We ran DFT-r2SCAN on Na2PuF6 in P-3 (remark: the magnetic order is undecided) and found that its net magnetic moment μ is 0.44 μB per atom.